First-principles data

1. amorphous SiO2 with 4.1 OH per nm², etch step (*O)2SiF2 + MeOH(g) → (*O)SiF2(OCH3) + *OH (MeOH breaking the Si-O back bond; once the site has reacted with 1 HF), at the Si that starts bonded to F at 1.57, F at 1.58, O at 1.59 and O at 1.61 Å, whose 1.61 Å bond breaks, 1.45 nm² cell: rev-vdW-DF2//r2SCAN+rVV10 (remark: not checked against measurements; one patch of a glass that a learned potential made; one site of one small amorphous model; the surface is metastable, as it has a lower form) binding energy of the reactant to the surface (negative if bound) -0.85 eV, energy change on forming the product from the separated reactants -0.39 eV
2. otherwise H-covered Si(110), reaction Si2H6(g) → Si2H5* + H* (dissociative adsorption) at two top atoms that surface each other across a trough (bare Si and bare Si), 1.25 nm² cell: HSE06-D3(BJ)//r2SCAN+rVV10 (remark: not checked against measurements) binding energy before reaction (negative if bound) -0.42 eV, E(product) − E(separated reactants) -2.67 eV
3. Si0.5Ge0.5(100)-(2×1) with one H per dimer atom, etch step (*Ge)2(*SiH)GeH + H2O2(g) → (*Ge)(*SiH)GeH(OH) + *Ge(OH) (H2O2 breaking the Ge-Ge back bond), 1.22 nm² surface cell: r2SCAN+rVV10 (remark: not checked against measurements; one random arrangement of the alloy) initial-state adsorption energy E_ads (negative values indicate binding) -0.30 eV, product energy relative to the isolated reactants, at the most favourable site found -2.92 eV